DFT results

Formula, Space group, Case, Theory, Remark, Result
AuIn2Sb2, P2/c, "(001) surface, 8.6 Å film", PBE+D3(BJ), -, work function Φ 4.32 eV
ordered Ge₀.₅Si₂.₅N₄, #82, "neutral v_N defect (next to 1 Ge and 2 Si), simulation box of 28 atoms", GGA-PBE, -, total spin magnetic moment of the cell 0.999 μB; largest on-site spin moment 0.162 μB
Sn₂Pb₃Ca₂Sb, #115, -, LDA, doubtful: it includes the strain energy of another functional's geometry, enthalpy of mixing ΔH_mix from the P-4m2 end members Ca₂Pb₃Sn₃ and Ca₂Pb₃Sb₃ 1.857 meV/atom
beta-InSe, #194, "Zn_In defect, 1-in-16 replacement", PBE+D3(BJ), -, lattice parameter a 4.037 Å; c 16.46 Å; avg. dopant–NN distance (4 neighbors) 2.522 Å; relative variation of the volume per atom -1.582 %
FePt2Ni2, R-3m, "(10-11) surface, 4.6 Å film", GGA-PBEsol, -, surface formation energy 2.27 J m⁻²
Ba4HfZrPb2O12, I4/mmm, -, GGA-PBEsol, -, electron band mass 0.20 mₑ
(11-20)-oriented WHfN₂ surface, #187, 8.8 Å thick, r²SCAN, -, average DOS within approximately ±0.2 eV of the Fermi level 0.465 states/eV per atom
SnHfSe₂Te₂, #6, -, PBE+D3(BJ), -, average DOS within approximately ±0.4 eV of the Fermi level 0.323 states/eV per atom